mBJ+SOC predicts that Al2S3 in I4_1md, tetragonal has a direction-averaged hole mass m_h (harmonic mean) of 1.105 m_e.